{"compound": "Ti8MoWIr6", "space_group": "I4/mmm", "method": "MACE-MPA-0 (machine-learned potential)", "C44 [GPa]": 74.68, "Hill-averaged Poisson ratio": 0.405, "polycrystalline P-wave velocity [km s⁻¹]": 4.502, "transverse sound velocity vt of the polycrystalline aggregate [km s⁻¹]": 1.795, "ΘD (elastic) [K]": 244.4}
{"compound": "AlInN2 (aluminum indium nitride)", "space_group": "P3m1, trigonal", "method": "PET-OMat-S+D3(BJ) (machine-learned potential)", "C44 [GPa]": 67.80, "Hill-averaged Poisson ratio": 0.281, "empirical Vickers hardness estimate [GPa]": 12.11, "polycrystalline P-wave velocity [km s⁻¹]": 6.954, "transverse sound velocity vt of the polycrystalline aggregate [km s⁻¹]": 3.841, "ΘD (elastic) [K]": 542.4}
{"compound": "SrMnSn3", "space_group": "Pm-3m", "system": "on the lattice of SrMnGa3", "method": "r2SCAN meta-GGA", "C44 [GPa]": 18.03, "maximum site-projected spin moment [μ_B]": 1.948, "Hill-averaged Poisson ratio": 0.356, "polycrystalline P-wave velocity [km s⁻¹]": 4.946, "transverse sound velocity vt of the polycrystalline aggregate [km s⁻¹]": 2.338, "ΘD (elastic) [K]": 283.2}
{"compound": "UNi2Si2 (uranium nickel silicide)", "space_group": "P4/nmm, tetragonal", "method": "MACE-MPA-0 (machine-learned potential)", "remark": "not the ground state", "C44 [GPa]": 80.03, "Hill-averaged Poisson ratio": 0.307, "polycrystalline P-wave velocity [km s⁻¹]": 4.917, "transverse sound velocity vt of the polycrystalline aggregate [km s⁻¹]": 2.595, "ΘD (elastic) [K]": 351.1}
{"compound": "Pt2ZnPb2 intermetallic", "space_group": "P-3m1, trigonal", "system": "in the Pt2ZnGa2 lattice", "method": "PET-OMat-S (machine-learned potential)", "C44 [GPa]": 55.47, "Hill-averaged Poisson ratio": 0.447}
{"compound": "MgPd5Sn intermetallic", "space_group": "P4/mmm, tetragonal", "method": "PET-OMat-S (machine-learned potential)", "C44 [GPa]": 62.80, "Hill-averaged Poisson ratio": 0.354, "polycrystalline P-wave velocity [km s⁻¹]": 4.302, "transverse sound velocity vt of the polycrystalline aggregate [km s⁻¹]": 2.043, "ΘD (elastic) [K]": 264.1}
{"compound": "CsMnVCl6 (cesium manganese vanadium chloride)", "space_group": "P312, trigonal", "method": "MACE-MPA-0 (machine-learned potential)", "C44 [GPa]": 4.01, "Hill-averaged Poisson ratio": 0.317, "polycrystalline P-wave velocity [km s⁻¹]": 3.167, "transverse sound velocity vt of the polycrystalline aggregate [km s⁻¹]": 1.638, "ΘD (elastic) [K]": 171.1}
{"compound": "Zr2CoAu3 intermetallic", "space_group": "P4mm, tetragonal", "method": "MACE-MPA-0 (machine-learned potential)", "C44 [GPa]": 52.07, "Hill-averaged Poisson ratio": 0.375}
{"compound": "MoCrGaC", "space_group": "P-3m1", "method": "PET-OMat-S (machine-learned potential)", "C44 [GPa]": 121.7, "Hill-averaged Poisson ratio": 0.255, "polycrystalline P-wave velocity [km s⁻¹]": 6.116, "transverse sound velocity vt of the polycrystalline aggregate [km s⁻¹]": 3.506, "ΘD (elastic) [K]": 501.5}
{"compound": "EuAgTeF", "space_group": "P4/nmm, tetragonal", "method": "r2SCAN meta-GGA", "C44 [GPa]": 27.19, "maximum site-projected spin moment [μ_B]": 6.583, "Hill-averaged Poisson ratio": 0.310, "polycrystalline P-wave velocity [km s⁻¹]": 3.353, "transverse sound velocity vt of the polycrystalline aggregate [km s⁻¹]": 1.761, "ΘD (elastic) [K]": 208.7}
{"compound": "PbZrN2 (lead zirconium nitride)", "space_group": "R-3m, rhombohedral", "method": "PET-OMAD-S (machine-learned potential)", "C44 [GPa]": 60.99, "Hill-averaged Poisson ratio": 0.271, "polycrystalline P-wave velocity [km s⁻¹]": 5.281, "transverse sound velocity vt of the polycrystalline aggregate [km s⁻¹]": 2.961, "ΘD (elastic) [K]": 402.2}
{"compound": "TiCo5 intermetallic", "space_group": "F-43m, cubic", "method": "GGA-PBEsol", "remark": "doubtful", "C44 [GPa]": 111.5, "maximum site-projected spin moment [μ_B]": 1.677, "Hill-averaged Poisson ratio": 0.298, "polycrystalline P-wave velocity [km s⁻¹]": 6.399, "transverse sound velocity vt of the polycrystalline aggregate [km s⁻¹]": 3.435, "ΘD (elastic) [K]": 507.6}
{"compound": "SrPdTl intermetallic", "space_group": "P-62m, hexagonal", "method": "PET-OMat-S (machine-learned potential)", "C44 [GPa]": 26.30, "Hill-averaged Poisson ratio": 0.307, "polycrystalline P-wave velocity [km s⁻¹]": 2.942, "transverse sound velocity vt of the polycrystalline aggregate [km s⁻¹]": 1.552, "ΘD (elastic) [K]": 173.8}
{"compound": "Sn4STe3", "space_group": "R3m, rhombohedral", "method": "MACE-MPA-0 (machine-learned potential)", "C44 [GPa]": 23.13, "Hill-averaged Poisson ratio": 0.283, "polycrystalline P-wave velocity [km s⁻¹]": 2.860, "transverse sound velocity vt of the polycrystalline aggregate [km s⁻¹]": 1.575, "ΘD (elastic) [K]": 164.1}
{"compound": "MgAl2SiO6", "space_group": "R3, rhombohedral", "method": "SevenNet-l3i5 (machine-learned potential)", "C44 [GPa]": 116.3, "Hill-averaged Poisson ratio": 0.250, "polycrystalline P-wave velocity [km s⁻¹]": 10.08, "transverse sound velocity vt of the polycrystalline aggregate [km s⁻¹]": 5.820, "ΘD (elastic) [K]": 929.4}
{"compound": "LuInO3 (lutetium indium oxide)", "space_group": "R3c, rhombohedral", "method": "r2SCAN meta-GGA", "C44 [GPa]": 68.29, "Hill-averaged Poisson ratio": 0.324, "polycrystalline P-wave velocity [km s⁻¹]": 5.494, "transverse sound velocity vt of the polycrystalline aggregate [km s⁻¹]": 2.805, "ΘD (elastic) [K]": 395.8}
{"compound": "Ti3NbZn8 intermetallic", "space_group": "P3m1, trigonal", "method": "PET-OMat-S (machine-learned potential)", "C44 [GPa]": 58.68, "Hill-averaged Poisson ratio": 0.259, "polycrystalline P-wave velocity [km s⁻¹]": 5.201, "transverse sound velocity vt of the polycrystalline aggregate [km s⁻¹]": 2.968, "ΘD (elastic) [K]": 396.4}
{"compound": "Hf4CrFe3", "space_group": "P4/mmm", "method": "PET-OMat-S (machine-learned potential)", "C44 [GPa]": 63.44, "Hill-averaged Poisson ratio": 0.284, "polycrystalline P-wave velocity [km s⁻¹]": 4.536, "transverse sound velocity vt of the polycrystalline aggregate [km s⁻¹]": 2.491, "ΘD (elastic) [K]": 329.7}
{"compound": "Hf4WMn5 intermetallic", "space_group": "P4/mmm, tetragonal", "method": "PET-OMat-S (machine-learned potential)", "C44 [GPa]": 52.17, "Hill-averaged Poisson ratio": 0.316, "polycrystalline P-wave velocity [km s⁻¹]": 4.426, "transverse sound velocity vt of the polycrystalline aggregate [km s⁻¹]": 2.296, "ΘD (elastic) [K]": 308.4}
{"compound": "Sc3Fe2Au intermetallic", "space_group": "P4/mmm, tetragonal", "method": "PET-OMat-S (machine-learned potential)", "C44 [GPa]": 35.37, "Hill-averaged Poisson ratio": 0.342, "polycrystalline P-wave velocity [km s⁻¹]": 4.523, "transverse sound velocity vt of the polycrystalline aggregate [km s⁻¹]": 2.216, "ΘD (elastic) [K]": 290.2}
{"compound": "V3NbCo2", "space_group": "P4/mmm", "method": "r2SCAN meta-GGA", "remark": "doubtful", "C44 [GPa]": 74.75, "Hill-averaged Poisson ratio": 0.362}
{"compound": "Sc2NiGa", "space_group": "P4/mmm", "method": "MACE-MPA-0 (machine-learned potential)", "C44 [GPa]": 50.51, "Hill-averaged Poisson ratio": 0.286, "polycrystalline P-wave velocity [km s⁻¹]": 5.187, "transverse sound velocity vt of the polycrystalline aggregate [km s⁻¹]": 2.838, "ΘD (elastic) [K]": 363.6}
{"compound": "Ru3IrCo3 intermetallic", "space_group": "R3m, rhombohedral", "method": "MACE-MPA-0 (machine-learned potential)", "C44 [GPa]": 130.3, "Hill-averaged Poisson ratio": 0.262, "polycrystalline P-wave velocity [km s⁻¹]": 6.194, "transverse sound velocity vt of the polycrystalline aggregate [km s⁻¹]": 3.520, "ΘD (elastic) [K]": 495.8}
{"compound": "PtAu4Mg4 intermetallic", "space_group": "I4/mmm, tetragonal", "method": "EAM (force field)", "remark": "doubtful: it relaxed to a cell whose proportions differ from the given one's by over 8%", "C44 [GPa]": 37.83, "Hill-averaged Poisson ratio": 0.398, "polycrystalline P-wave velocity [km s⁻¹]": 3.222, "transverse sound velocity vt of the polycrystalline aggregate [km s⁻¹]": 1.324, "ΘD (elastic) [K]": 169.4}
{"compound": "Ca3Cu3As2Sb", "space_group": "P-62m, hexagonal", "method": "GGA-PBEsol", "C44 [GPa]": 56.88, "Hill-averaged Poisson ratio": 0.237, "polycrystalline P-wave velocity [km s⁻¹]": 4.888, "transverse sound velocity vt of the polycrystalline aggregate [km s⁻¹]": 2.871, "ΘD (elastic) [K]": 354.0}
{"compound": "FePb4 intermetallic", "space_group": "P4/mcc, tetragonal", "system": "in the FeSn4 lattice", "method": "GGA-PBEsol", "C44 [GPa]": 21.46, "maximum site-projected spin moment [μ_B]": 1.486}
{"compound": "MoTiGaC (molybdenum titanium gallium carbide)", "space_group": "P-3m1, trigonal", "method": "PET-OMat-S (machine-learned potential)", "C44 [GPa]": 123.8, "Hill-averaged Poisson ratio": 0.226, "polycrystalline P-wave velocity [km s⁻¹]": 6.587, "transverse sound velocity vt of the polycrystalline aggregate [km s⁻¹]": 3.921, "ΘD (elastic) [K]": 542.2}
{"compound": "ScMn2Al4 intermetallic", "space_group": "I4/mmm, tetragonal", "method": "MACE-MPA-0 (machine-learned potential)", "C44 [GPa]": 57.77, "Hill-averaged Poisson ratio": 0.202, "polycrystalline P-wave velocity [km s⁻¹]": 6.614, "transverse sound velocity vt of the polycrystalline aggregate [km s⁻¹]": 4.040, "ΘD (elastic) [K]": 537.5}
{"compound": "WCoNi2 intermetallic", "space_group": "I4/mmm, tetragonal", "method": "PET-OMat-S (machine-learned potential)", "C44 [GPa]": 149.6, "Hill-averaged Poisson ratio": 0.301, "polycrystalline P-wave velocity [km s⁻¹]": 5.555, "transverse sound velocity vt of the polycrystalline aggregate [km s⁻¹]": 2.964, "ΘD (elastic) [K]": 433.2}
{"compound": "Mn3S2Se", "space_group": "P6_3mc, hexagonal", "method": "PET-OMat-S (machine-learned potential)", "C44 [GPa]": 15.96, "Hill-averaged Poisson ratio": 0.348, "polycrystalline P-wave velocity [km s⁻¹]": 4.667, "transverse sound velocity vt of the polycrystalline aggregate [km s⁻¹]": 2.254, "ΘD (elastic) [K]": 262.6}
{"compound": "Hf3RuRh2", "space_group": "P4/mmm", "method": "MACE-MPA-0 (machine-learned potential)", "C44 [GPa]": 54.32, "Hill-averaged Poisson ratio": 0.370, "polycrystalline P-wave velocity [km s⁻¹]": 4.168, "transverse sound velocity vt of the polycrystalline aggregate [km s⁻¹]": 1.892, "ΘD (elastic) [K]": 245.2}
{"compound": "Ba2AsBr", "space_group": "R-3m, rhombohedral", "method": "SevenNet-l3i5 (machine-learned potential)", "C44 [GPa]": 10.24, "Hill-averaged Poisson ratio": 0.294, "polycrystalline P-wave velocity [km s⁻¹]": 2.520, "transverse sound velocity vt of the polycrystalline aggregate [km s⁻¹]": 1.360, "ΘD (elastic) [K]": 133.1}